Calculated properties

the gas-phase dissociative electron attachment e⁻ + MoO2(NH2) → MoO(NH2)⁻ + O / CCSD(T)//ωB97X-D3(BJ) (remark: not checked against measurements; some of this molecule's thresholds have a large triples correction) / thermochemical threshold at 0 K 5.73 eV
NbP (space group I41md), free-standing 0.66 nm diameter [110] nanowire, wire stoichiometry Nb5P5, 10 atoms in the 1D unit cell / DFT-r2SCAN (remark: not checked against measurements; partly reconstructed from the ideal cut) / energy ΔE above the bulk crystalline phase (T = 0 K) 0.954 eV atom⁻¹ / effective surface energy γ_eff at 0 K (excess energy per nominal area) 1.56 J m⁻²
(100)-oriented β-ZrF4 surface, ligand transfer F* + HCl → Cl* + HF, which hands Cl to a top Zr atom (originally bonded to 6 F), surface area of 1.54 nm² per cell / r2SCAN+rVV10 (remark: this method missed its lab check on barriers; a barrierless path may exist) / barrier height measured from the adsorbed state 0.57 eV / apparent activation barrier relative to the separated reactants -0.09 eV / barrier for the reverse step, starting from the adsorbed products 0.20 eV / effective activation energy Ea,eff (largest uphill climb from any state to a later one, desorption included) 0.92 eV
isolated slab with 8 metal-atom layers built from bulk P42/nmc ZrO2 in the (112) orientation, indices based on a 3.6 × 3.6 × 5.2 Å unit cell, 2×1 in-plane supercell, no adsorbates / r2SCAN+rVV10 (remark: not checked against measurements; it may have no barrier to the lower form; only metastable) / mean cation–O bond length for 2-coordinate O at the surface 2.04 Å / ⟨q_Bader⟩ of surface O_2c -1.26 e / mean cation–O bond length for 3-coordinate O at the surface 2.12 Å / ⟨q_Bader⟩ of surface O_3c -1.32 e
bare Cu(111), bis(cyclopentadienyl)dimethylhafnium adsorbed, 0.88 nm² cell, gas at 10 Pa / transition-state theory on r2SCAN+rVV10 / log10(equilibrium coverage) of the molecularly adsorbed species at 250 °C, as a fraction of sites and with reactions neglected -4.9
mixed H/Cl-terminated Si(100)-(2×1), made from the one-H-per-dimer-atom surface by replacing 0.8 H per nm² with Cl, surface area of 1.18 nm² per cell / r2SCAN+rVV10 (remark: from a provisional projection) / pre-modification mean ICOHP of the Si-Si back bonds that survive, at surface Si that becomes bonded to 1 added Cl -5.35 eV / mean ICOHP per intact Si–Si back bond in the modified surface, surface Si carrying 1 added Cl -5.35 eV
H-saturated Si0.5Ge0.5(100)-(2×1) with one H per dimerized surface atom, band of the bend of GeH bonded to Ge and two Si (mixed with the bend of GeH bonded to three Si; 2 modes per cell) at the reacting site before the step Si-H* + MoO2Cl2 → Si-MoO2Cl* + HCl, in-plane cell area of 1.2 nm² / r2SCAN+rVV10 (remark: one random arrangement of the alloy) / lowest harmonic frequency in the band 561 1/cm / harmonic frequency ω of the band's highest-frequency mode 567 1/cm
InP, vacancy-H pair (V_P–H_i), defect charge of +2 / DFT-r2SCAN (remark: such values missed their lab check, which had only other elements; one k-point can split like atoms by about 0.3 eV) / In 3d binding energy shift relative to defect-free bulk in the initial-state approximation (single atom 2.1 Å from the defect centre) 0.52 eV / initial-state contribution to the In 3d XPS binding-energy shift from the pristine crystal, averaged over 2 atoms 3.0 Å from the defect centre 1.12 eV / In 3d binding energy shift relative to defect-free bulk in the initial-state approximation (single atom 3.1 Å from the defect centre) 1.14 eV / initial-state contribution to the P 2p XPS binding-energy shift from the pristine crystal, averaged over 3 atoms 3.9 Å from the defect centre 0.40 eV / initial-state contribution to the P 2p XPS binding-energy shift from the pristine crystal, averaged over 5 atoms 4.2 Å from the defect centre 0.60 eV / initial-state contribution to the P 2p XPS binding-energy shift from the pristine crystal, averaged over 3 atoms 4.4 Å from the defect centre 0.65 eV
Al5Mo (space group R-3c), jump of one host Al atom into a neighboring Al vacancy, Al(12c) → Al(18e), jump distance 2.76 Å, fractional jump vector (0.32, 0.33, -0.09) / RPBE (remark: not checked against measurements) / energy barrier Eb 0.83 eV / migration energy of the reverse jump, Em,rev 0.65 eV
amorphous SiO2 of ordinary density, built by bond switching, one NH3 molecule, at one cell's lowest site, centred 2.28 Å from the nearest atom of the undisturbed glass, closest contact N to Si 2.03 Å / r2SCAN+rVV10 (remark: not checked against measurements; the glass is a bond-switching model) / solution energy (relative to the free gas, negative if bound) -0.84 eV / E_sol(with ZPE) − E_sol(without ZPE) 0.15 eV
lanthanum-doped wurtzite AlN, 8.33% of cation sites, column-ordered along the c direction, zero stress, Al44La4N48 supercell, lowest-energy unconstrained polarization switching path found for 48 formula units / DFT (LDA) (remark: not checked against measurements) / switching barrier Eb 78.5 meV per formula unit
RuO2* on Ru(0001) / rev-vdW-DF2 (remark: this method missed its lab check) / adsorbate binding energy (negative = attractive) -5.03 eV / formation energy (reference species: Ru(s), H2O(g), H2(g)) 1.00 eV
SrTiO3 (perovskite, 8 f.u.) with H interstitial (×2) and Sr vacancy (×1) defects, lowest in energy of the configurations tested, no applied stress, space group Pm, referred to pseudocubic axes a ≤ b ≤ c / r2SCAN+rVV10 (remark: not checked against measurements; the cell is polar, so this may be a frozen ferroelectric's response; omits the quantum motion that keeps real SrTiO3 non-polar; includes local shifts around the defects) / ionic polarisation (point-charge model, formal valences) 20.2 μC/cm²
Pt (111), bare, inhibitor layer of acetic acid (bound by AcOH → C2H3O2* + ½ H2), A = 1.67 nm² per cell / rev-vdW-DF2//r2SCAN+rVV10 (remark: r2SCAN+rVV10 missed its lab check on layers' densities and losses) / coverage-dependent reaction energy per added molecule (4.8 to 6 molecules per nm²) -0.29 eV / coverage-dependent reaction energy per added molecule (6 to 6.6 molecules per nm²) -0.21 eV / coverage-dependent reaction energy per added molecule (6.6 to 7.2 molecules per nm²) 0.02 eV / coverage-dependent reaction energy per added molecule (7.2 to 7.8 molecules per nm²) 1.63 eV
cyclo[C(CC)CCH(O)CCHCH] adsorbed on Mo(111) / r2SCAN+rVV10//rev-vdW-DF2 (remark: the same calculation in rev-vdW-DF2 missed its lab check) / formation energy relative to CH4(g), H2O(g) and H2(g) 8.66 eV
bare (111)-oriented iridium surface, Mo atom (bonded to 2 O and 2 Cl, and to 2 Ir of the surface) of intact adsorbed MoO2Cl2, surface coverage 0.98 nm⁻² / r2SCAN+rVV10 (remark: partly dissociated, with a bond stretched by over 18%; at best metastable, as a reacted form is lower) / z − z(top heavy atom of the adsorbate-free surface) 2.3 Å
non-crystalline In-Zn oxide of metal composition In:Zn = 1:3, Zn atom (bonded to 4 O; 3.85 Å from the defect) at interstitial H (charge -1; as a hydroxyl; nearest metals Zn at 2.3 Å, Zn at 2.3 Å, Zn at 2.4 Å, Zn at 2.5 Å and Zn at 2.7 Å) / DFT-r2SCAN (remark: such values missed their lab check; a learned potential made the glass; it may ionize in a larger cell; metals trap two of the electrons, and in HSE06 such forms are almost never as stable as charge +1; includes a lasting rearrangement of the glass) / ⁶⁷Zn NMR quadrupolar coupling parameter C_Q 18.2 MHz / asymmetry parameter of the nuclear quadrupole interaction 0.51
Si(OH)F2–OSi(OH)3 + H3O⁺(aq) (Si–O acid hydrolysis, SiO2 cluster model), 3 extra explicit H2O, [etchant] = 1 M, associative pathway / ωB97M-V/SMD//B3LYP-D4 (remark: this method missed its lab check; probably too high, as the hydronium must stay beside the bond) / in vacuo electronic energy contribution to the free energy of activation at 25 °C 5.7 kJ/mol / continuum solvation contribution to ΔG‡ at 25 °C 7.4 kJ/mol / zero-point correction to the Gibbs free energy barrier at 25 °C 1.6 kJ/mol / thermal enthalpy term ΔH‡_therm of the Gibbs energy of activation at 25 °C -4.4 kJ/mol / ΔG‡ − ΔH‡ at 25 °C (entropic term, −TΔS‡) 64.1 kJ/mol
orthorhombic Ta2NiSe5, r2SCAN-relaxed structure, a < b < c / DFT-HSE06 (remark: without dispersion, so weakly bound layers or chains may lie too far apart; its Fermi surface is small, so slight doping could change this greatly) / specific Sharvin conductance, (111) plane 0.0696 ×10¹⁵ S/m²
amorphous SiOₓ with x = 1.75 (modelled as Si40O70), one Ar atom, at one cell's bottleneck, in a ring of 8 Si and 7 O atoms, centred 2.54 Å from the nearest atom of the undisturbed glass, closest contact Ar to O 2.77 Å, at the transition state / r2SCAN+rVV10 (remark: the glass is a bond-switching model) / maximum guest harmonic frequency in the frozen-host approximation 210 1/cm / guest harm. vib. freq. (2nd highest, glass fixed) 110 1/cm
gaseous VBr3⁻, quartet, anion of: vanadium tribromide / ωB97X-D3(BJ) / zero-point energy 0.061 eV
H-terminated Si(001)-(2×1) under +1.5% biaxial strain, reaction C (second layer) + Si (top layer) → C (top layer) + Si (second layer) (direct exchange between the top two layers; the two bonded atoms swap places directly, with no adatom or vacancy to help), A = 2.44 nm² per surface cell / transition-state theory on RPBE//r2SCAN+rVV10 (remark: not checked against measurements) / log10 k (k in s⁻¹) at 400 °C -8.7 / log10 k (k in s⁻¹) at 600 °C -3.6 / log10 k (k in s⁻¹) at 800 °C -0.4 / log10 k (k in s⁻¹) at 1000 °C 1.8
monoclinic HfO2 (space group P21/c), C on Hf's site, neutral, C relaxed off the site, like an interstitial beside a vacancy, 1e20 defects/cm³ / PBEsol (partly with r2SCAN force constants) + T-matrix and Boltzmann transport (remark: the same calculation in r2SCAN missed its lab check; the host's anharmonic force constants fit less well than usual) / mean inverse phonon lifetime at 1.5 THz from defect-induced force-constant changes alone 16 ns⁻¹ / mean inverse phonon lifetime at 2 THz from defect-induced force-constant changes alone 66 ns⁻¹ / mean inverse phonon lifetime at 3 THz from defect-induced force-constant changes alone 120 ns⁻¹ / mean inverse phonon lifetime at 4 THz from defect-induced force-constant changes alone 110 ns⁻¹ / mean inverse phonon lifetime at 6 THz from defect-induced force-constant changes alone 130 ns⁻¹ / mean inverse phonon lifetime at 8 THz from defect-induced force-constant changes alone 140 ns⁻¹
gaseous InH2F / RPBE//r2SCAN+rVV10 (remark: only r2SCAN+rVV10 has a lab check's verdict) / E(dimer) − 2E(monomer), per dimer -1.49 eV